With r²SCAN, we obtain for an In atom (bonded to 5 O; 3.81 Å from the defect) at interstitial H (charge +1; as a hydroxyl; nearest metals In at 2.6 Å, Ga at 2.6 Å, In at 2.7 Å, In at 2.8 Å and In at 3.5 Å) in a-InGaO (In:Ga = 2:1) (remark: such values missed their lab check, which had only other elements; a learned potential made the glass) a QCC C_Q for In-115 of -336 MHz and an asymmetry parameter η of the electric field gradient tensor of 0.87.

Calculations on an In atom (bonded to 6 O; 2.80 Å from the defect) at interstitial H (charge -1; as a hydroxyl; nearest metals Ga at 2.3 Å, Zn at 2.6 Å, Ga at 2.6 Å, In at 2.8 Å and Zn at 2.9 Å) in amorphous In-Ga-Zn oxide (In:Ga:Zn = 1:4:1) with r²SCAN (remark: such values missed their lab check, which had only other elements; a learned potential made the glass; metals trap two of the electrons, and in HSE06 such forms are almost never as stable as charge +1; includes a lasting rearrangement of the glass) yield a QCC C_Q for In-115 of -197 MHz and an asymmetry parameter η of the electric field gradient tensor of 0.80.

With r²SCAN, we obtain for an In atom (with a share of the trapped electrons; neighbours O at 2.09, 2.16 and 2.19 Å; nearest metal Zn at 2.71 Å; 2.82 Å from the defect) at an O vacancy holding one H (charge -1; as H on metal; the missing O was bonded to 1 Ga and 3 Zn; nearest metals Zn at 1.7 Å, Ga at 2.1 Å, Zn at 2.5 Å, Zn at 2.8 Å and In at 2.8 Å) in a-InGaZnO (In:Ga:Zn = 2:1:2) (remark: such values missed their lab check, which had only other elements; a learned potential made the glass; it may ionize in a larger cell; metals trap two of the electrons, and in HSE06 such forms are almost never as stable as charge +1) a QCC C_Q for In-115 of 283 MHz and an asymmetry parameter η of the electric field gradient tensor of 0.08.

With LAK on r2SCAN geometries, we obtain for an In atom (bonded to 5 O; 3.88 Å from the defect) at an O vacancy holding two H (charge 0; as two H on metals; the missing O was bonded to 3 Ga; nearest metals Ga at 2.0 Å, Ga at 2.1 Å, Ga at 2.5 Å, Ga at 3.4 Å and In at 3.5 Å) in a-InGaO (In:Ga = 1:5) (remark: such values missed their lab check, which had only other elements; a learned potential made the glass) a QCC C_Q for In-115 of -297 MHz.

With LAK on r2SCAN geometries, we obtain for an In atom (with a share of the trapped electrons; neighbours O at 2.19, 2.19, 2.27, 2.36 and 2.40 Å; nearest metal Ga at 2.74 Å; 2.23 Å from the defect) at an O vacancy holding one H (charge -1; as H on metal; the missing O was bonded to 1 In and 2 Ga; nearest metals Ga at 1.7 Å, Ga at 1.9 Å, In at 2.2 Å, In at 3.2 Å and Ga at 3.5 Å) in a-InGaO (In:Ga = 1:2) (remark: such values missed their lab check, which had only other elements; a learned potential made the glass; the structure isn't a minimum in HSE06; metals trap two of the electrons, and in HSE06 such forms are almost never as stable as charge +1) a QCC C_Q for In-115 of -136 MHz and an asymmetry parameter η of the electric field gradient tensor of 0.54.

With r²SCAN, we obtain for an In atom (bonded to 6 O; 3.88 Å from the defect) at an O vacancy holding one H (charge -1; as H on metal; the missing O was bonded to 4 In; nearest metals In at 2.0 Å, In at 2.3 Å, In at 2.3 Å, In at 2.3 Å and In at 3.6 Å) in amorphous In-Ga oxide (In:Ga = 3:1) (remark: such values missed their lab check, which had only other elements; a learned potential made the glass; it may ionize in a larger cell; metals trap two of the electrons, and in HSE06 such forms are almost never as stable as charge +1; the sign means little, as η is near 1) a QCC C_Q for In-115 of -212 MHz and an asymmetry parameter η of the electric field gradient tensor of 0.99.

With HSE06 on r2SCAN geometries, we obtain for an In atom (with a share of the trapped electrons; neighbours O at 2.11, 2.22 and 2.25 Å; nearest metal In at 2.92 Å; 2.64 Å from the defect) at interstitial H (charge -1; as a hydroxyl; nearest metals Ga at 2.3 Å, Ga at 2.5 Å, In at 2.6 Å, In at 3.1 Å and In at 3.2 Å) in a-InGaZnO (In:Ga:Zn = 3:2:1) (remark: such values missed their lab check, which had only other elements; a learned potential made the glass; metals trap two of the electrons, and in HSE06 such forms are almost never as stable as charge +1; includes a lasting rearrangement of the glass) a QCC C_Q for In-115 of -359 MHz and an asymmetry parameter η of the electric field gradient tensor of 0.30.

With r²SCAN, we obtain for an In atom (bonded to 6 O at 2.14 to 2.25 Å) in amorphous In-Zn oxide (In:Zn = 2:1) (defect-free, quenched sample 7) (remark: such values missed their lab check, which had only other elements; a learned potential made the glass) a QCC C_Q for In-115 of 143 MHz and an asymmetry parameter η of the electric field gradient tensor of 0.64.

Calculations on an In atom (with a share of the trapped electrons; neighbours O at 2.05, 2.19, 2.28 and 2.47 Å; nearest metal In at 2.89 Å; 5.79 Å from the defect) at interstitial H (charge -1; as a hydroxyl; nearest metals In at 2.6 Å, In at 2.7 Å, In at 2.8 Å, Zn at 3.2 Å and In at 3.2 Å) in a-InGaZnO (In:Ga:Zn = 4:1:1) with HSE06 on r2SCAN geometries (remark: such values missed their lab check, which had only other elements; a learned potential made the glass; it may ionize in a larger cell; metals trap two of the electrons, and in HSE06 such forms are almost never as stable as charge +1; the sign means little, as η is near 1) yield a QCC C_Q for In-115 of -326 MHz and an asymmetry parameter η of the electric field gradient tensor of 0.91.

Calculations on an In atom (bonded to 5 O; to 6 O without the defect; 2.66 Å from the defect) at an O vacancy (charge 0; the missing O was bonded to 4 In; nearest metals In at 1.7 Å, In at 2.0 Å, In at 2.3 Å, In at 2.7 Å and In at 3.4 Å) in non-crystalline In₂O₃ with LAK on r2SCAN geometries (remark: such values missed their lab check, which had only other elements; a learned potential made the glass) yield a QCC C_Q for In-115 of 144 MHz.

With HSE06 on r2SCAN geometries, we obtain for an In atom (bonded to 5 O at 2.10 to 2.21 Å) in amorphous In-Zn oxide (In:Zn = 5:1) (defect-free, quenched sample 6) (remark: such values missed their lab check, which had only other elements; a learned potential made the glass) a QCC C_Q for In-115 of 140 MHz.

Calculations on an In atom (bonded to 5 O at 2.14 to 2.26 Å) in a-InGaZnO (In:Ga:Zn = 2:1:3) (defect-free, quenched sample 4) with r²SCAN (remark: such values missed their lab check, which had only other elements; a learned potential made the glass) yield a QCC C_Q for In-115 of -251 MHz and an asymmetry parameter η of the electric field gradient tensor of 0.45.